r2SCAN gives the S_O–Va_Ga center in monoclinic Ga2O3 (q = -3, Ga sites with CN(O) = 4 (1.84–1.87 Å), 4 (1.84–1.87 Å) and 4 (1.84–1.87 Å), plus the O site with CN(Ga) = 3 (1.84–1.94 Å)) (remark: such values missed their lab check, which had only other elements) a Ga 2p initial-state CLS (binding-energy scale, perfect-crystal reference) of one atom at a distance of 1.0 Å from the defect centre of -0.97 eV, a Ga 2p initial-state CLS (binding-energy scale, perfect-crystal reference) of one atom at a distance of 2.4 Å from the defect centre of -1.42 eV and an initial-state Ga 2p core-level binding-energy shift relative to the perfect crystal, averaged over 2 atoms 5.5 Å from the defect center of -0.67 eV.

HISS predicts that a vacant N site near the interface of Si3N4 on both polar faces of GaN (Si3N4/GaN interface #2 (N-polar, (000-1)), 3.7 Å on the amorphous Si3N4 side, bonded to 3 Si) (remark: one site in one model; includes a wider rearrangement of the stack; the carrier is trapped on other atoms nearby; not converged with the cell's size; the same calculation in HSE06 missed its lab check) has a (+1/0) charge transition level above the VBM of GaN of 1.16 eV and a (0/-1) charge transition level above the VBM of GaN of 2.15 eV.

r2SCAN gives an Y_Rh center in RhAl (#221) (remark: not checked against measurements; may not be converged with the cell's size) a solution energy of Y relative to bulk Y and bulk Rh of 4.16 eV.

ωB97M-V/C-PCM//B3LYP-D4 gives the W-O hydrolysis step in acidic wet etching of WO3 (modeled by the WO2(OH)-OWO2OH cluster) with aqueous H3O⁺ (4 additional explicit water molecules, 1 M etchant, hydrolysis) (remark: this method missed its lab check; the vibrations don't confirm a saddle; includes the metal's uptake of water; the metal may hold too few waters; forms with a further bridge, which can be much lower, were left out) a Gibbs free energy of activation for W–O bond cleavage at 25 °C relative to the separated reactants of -14.2 kJ/mol.

transition-state theory with Eckart tunneling on ωB97M-V//ωB97X-D3(BJ) predicts that the gas-phase ligand exchange GeH4 + Al(N(CH3)2)3 → GeH3N(CH3)2 + AlH(N(CH3)2)2 (remark: not checked against measurements) has a log10 of the reaction efficiency k/k_coll at 100 °C in the high-pressure limit of -12.2, a log10 of the reaction efficiency k/k_coll at 200 °C in the high-pressure limit of -10.5, a log10 of the reaction efficiency k/k_coll at 300 °C in the high-pressure limit of -9.4 and a log10 of the reaction efficiency k/k_coll at 400 °C in the high-pressure limit of -8.7.

r2SCAN+rVV10//rev-vdW-DF2 predicts that the reaction Cu(P(CH3)3)(Cp)* → Cu(P(CH3)3)* + (Cp)* on Al-terminated θ-CuAl2(001) precovered with 6.6 CH3 per nm² (in-plane cell area 1.83 nm²) (remark: the same calculation in rev-vdW-DF2 missed its lab check on clean surfaces' barriers; the saddle has no imaginary mode on a rigid slab; the surface itself rearranges; the layer rearranges into a higher form than its reference, and a lower one may exist; it binds differently on the clean surface) has a change in transition-state energy from the clean surface, with both energies relative to the gas of 1.38 eV.

r2SCAN+rVV10 predicts that a C atom (in C3H9Si; bonded to 3 H and Si; one of 3 alike) of reacted SiMe3Cl (split into C3H9Si (on Si) and Cl (on Si)) on bare Si(111), with adatoms and rest atoms (2×2) (coverage = 0.65/nm2) (remark: the real surface's full reconstruction is left out; other products may be lower) has a carbon–hydrogen bond length of 1.09 Å, a carbon–silicon bond length of 1.87 Å and a vertical distance above the highest heavy atom of the adsorbate-free surface of 2.0 Å.

r2SCAN+rVV10 on rescaled rev-vdW-DF2 geometries predicts that substitutional Nb at the Ir site 0.8 Å below the Si-terminated IrSi(011) surface (axis convention b < a < c) (remark: the same calculation in rev-vdW-DF2 missed its lab check on pure metals) has a formation energy of substitutional Nb on the Ir site (referenced to the elemental solids) of 0.93 eV and a solute segregation energy (zero at the corresponding site 3.5 Å deep, negative where this site is more stable) of 0.17 eV.

TASK gives a near-interface V_Si at SiO2/relaxed Si0.75Ge0.25(001) (at a depth of 3.8 Å in the Si0.75Ge0.25 from interface 1, with 1 Ge + 3 Si as nearest neighbors) (remark: one site in one model; includes a wider rearrangement of the stack; the carrier is trapped on other atoms nearby; its rebonding leaves an atom further out short of a bond; the defect moves or rebonds away from this site; not converged with the cell's size; the same calculation in HSE06 missed its lab check) a Hubbard U of the defect level, U_eff, with q = -1 as the middle charge state of 0.09 eV.

r2SCAN on HSE06 geometries predicts that the Ga_Al–Va_O center in alpha-Al2O3 (#167) (charge -1, spin 1/2, about C1 symmetry, nucleus: O with 4 Al at 1.85 to 2.02 Å, 2.96 Å from the atom with the most spin) (remark: in a test radical the isotropic part was over 25% off the all-electron value) has a ¹⁷O isotropic hyperfine coupling constant of -45.0 MHz and an axial component of the ¹⁷O hyperfine tensor, (A∥ − A_iso)/2 of -5.96 MHz.

r2SCAN predicts that fluorine interstitial defect in a-In-Zn-O, In/Zn = 1/2 (fluorine incorporated as fluoride, bridging zinc (1.90 Å) and indium (2.44 Å), defect charge -1) (remark: a learned potential made the glass) has a highest harmonic LVM wavenumber of the defect in a rigid host of 415 cm⁻¹ and a Bader charge q_Bader of that F of -0.80 e.

r2SCAN gives an O-vacancy–N complex near the interface of SiO2 on the basal polar faces of 4H-SiC (d = 0.7 Å into a-SiO2 from interface 2, 4H-SiC(000-1) C face / a-SiO2) (remark: one site in one model; the same calculation in HSE06 missed its lab check) a defect level (+1/0) above EV of 4H-SiC of 0.37 eV and a defect level (0/-1) above EV of 4H-SiC of 1.67 eV.

transition-state theory with Eckart tunneling on ωB97M-V//ωB97X-D3(BJ) predicts that the gas-phase reaction Rh(hfac)(CO)2 + AlH(CH3)2 → RhH(CO)2 + Al(hfac)(CH3)2 (hfac: hexafluoroacetylacetonate) (remark: not checked against measurements; overstated, as the saddle lies below the reactants) has a log₁₀ of the rate coefficient in cm³ molecule⁻¹ s⁻¹ at 100 °C in the high-pressure limit of -11.7, a log₁₀ of the rate coefficient in cm³ molecule⁻¹ s⁻¹ at 200 °C in the high-pressure limit of -12.5, a log₁₀ of the rate coefficient in cm³ molecule⁻¹ s⁻¹ at 300 °C in the high-pressure limit of -12.9 and a log₁₀ of the rate coefficient in cm³ molecule⁻¹ s⁻¹ at 400 °C in the high-pressure limit of -13.2.

r2SCAN+rVV10//rev-vdW-DF2 predicts that the reaction 2 MoOCl4(g) + 3 N2H4(g) → Mo2N(s) + 5/2 N2(g) + 8 HCl(g) + 2 H2O(g) (remark: this method missed its lab check, putting depositions too far uphill) has an electronic contribution to the reaction energy of 0.08 eV, a ΔG at 200 °C with each gas at 1 bar of -5.85 eV, a ΔG at 300 °C with each gas at 1 bar of -6.86 eV and a ΔG at 400 °C with each gas at 1 bar of -7.88 eV.

r2SCAN+rVV10 gives polar Pca2₁ Hf0.5Zr0.5O2 with cation-site fractions of 6.25% Sr and 12.5% Nb (fully relaxed, one Hf13Zr13Nb4Sr2O64 SQS, uniform switching through the tetragonal P4_2/nmc structure) an average anion displacement relative to the cations of 0.546 Å and an effective anion charge averaged over the switching path of -1.97 e.

PBE0-D3(BJ)/SMD//B3LYP-D4 gives aqueous-phase scission of the zirconium–oxygen bond in Zr(OH)3-OZr(OH)3 (a molecular model for ZrO2) by the OH⁻ ion (4 additional explicit water molecules, 1 M etchant, hydrolysis) (remark: this method missed its lab check; the change with temperature is unreliable; the metal has fewer neighbors than in many solids, so may react far more easily than its film; the metal may hold too few waters; ωB97M-V's barriers on metals are below measured ones; forms with a further bridge, which can be much lower, were left out) a log10(k_Eyring/s⁻¹) per bond at 80 °C with 1 mol/L etchant of 7.4.

r2SCAN predicts that the 12 Zn atoms in amorphous In-Zn mixed oxide with a molar In-to-Zn ratio of 5:1 (melt-quench model no. 4, without defects) (remark: such values missed their lab check; a learned potential made the glass) has a ⁶⁷Zn C_Q magnitude averaged over all sites of 23.3 MHz, an average absolute nuclear quadrupole coupling constant (C_Q) of ⁶⁷Zn for the 8 sites with 4-fold oxygen coordination of 25.5 MHz and an average absolute nuclear quadrupole coupling constant (C_Q) of ⁶⁷Zn for the 4 sites with 5-fold oxygen coordination of 18.9 MHz.

LAK ΔSCF on r2SCAN geometries gives an In atom (with a share of the trapped electrons; neighbours O at 2.07, 2.11 and 2.15 Å; nearest metal In at 2.94 Å; 3.76 Å from the defect) at an O vacancy holding one H (charge -1; as H on metal; the missing O was bonded to 3 In and 1 Zn; nearest metals In at 1.8 Å, In at 2.3 Å, Zn at 2.7 Å, In at 3.7 Å and In at 3.8 Å) in amorphous In-Zn mixed oxide with a molar In-to-Zn ratio of 2:1 (remark: not checked against measurements; a learned potential made the glass; it may ionize in a larger cell; metals trap two of the electrons, and in HSE06 such forms are almost never as stable as charge +1; without the cell's charged background, about 0.2 eV higher per unit of positive charge) an In 3d core-level shift (CLS) from the mean In binding energy in the pristine film of -0.65 eV.

PBEsol on r2SCAN geometries gives gold on a hafnium site at an I2-type (0001) stacking fault in Hf (#194) (remark: not checked against measurements) an E_seg at the site nearest the fault plane, negative for binding of -0.269 eV.

HSE06 predicts that a Ge dangling bond (backed by two Si and one Ge) with added OH near the interface of SiO2 on relaxed Si0.5Ge0.5(001) (at a depth of 0.9 Å in the Si0.5Ge0.5 from interface 1) (remark: one site in one model; the passivant also bonds to other atoms; its rebonding leaves an atom further out short of a bond; this method missed its lab check) has an isotropic HFCC (73Ge) of the atom with the largest spin population, charge state +1 of -92.8 MHz.

B3LYP-D4/C-PCM gives the intermediate in the aqueous oxidation of the Si-H bond of SiH2(SiH3)-H (a cluster model of silicon) by H2O2 with NH3 (3 further explicit waters, etchant at 1 mol/L, its parts already together, multistep oxidation; at this point: adduct) a silicon–hydrogen separation along the bond to the leaving group of 1.498 Å, a silicon–oxygen distance in the new bond of 2.000 Å and an angle θ between the newly formed bond and the bond to the leaving group (LG) of 80 deg.

r2SCAN-D4//ωB97X-D3(BJ) gives the gas-phase abstraction Si(CH3)3(N(CH3)2) + CF3 → Si(CH3)3(N(CH2)(CH3)) + CHF3 an enthalpy of reaction at 298 K of -59.9 kJ/mol.

RPBE ΔSCF on r2SCAN+rVV10 geometries predicts that a Cl atom (bonded to 3 Ta of the surface; one of 2 alike) of reacted HfCl4 (split into Cl2Hf (on Ta) and 2 × Cl (on Ta)) on bare θ-TaN(0001), ending in Ta (coverage = 1.12/nm2) (remark: not checked against measurements; the surface is metastable, as it has a lower form; other products may be lower) has a Cl 2p3/2 BE shift (after adding the work function of the surface without adsorbates, reference: Cl attached to Hf in HfCl4 vapor) of -0.79 eV.

r2SCAN gives Ni impurity at the Σ5 (210)[001] symmetric tilt grain boundary in face-centered cubic Al (Al-site substitution at the loosest site, GB area per solute 0.89 nm²) (remark: this method missed its lab check; may depend on the cell's size) a segregation energy relative to a substitutional site in bulk Al (negative = favorable segregation) of 0.60 eV.